Calculated properties

According to r2SCAN+rVV10, In_Hf in Hf4Co7Ge6 (space group Im-3m, #229) (1 in 8) has a substitution energy E_sub of 2.7 eV.
At the r2SCAN level, La2CrAl3(10-10) surface (space group P63/mmc, #194) (4.9 Å film) shows a surface energy of 0.9 J/m^2.